When HfZr3O8 (I-42m) (at 3 GPa) is calculated with DFT-PBEsol (remark: doubtful), the hole mass (harmonic mean over directions) is 1.189 m_e.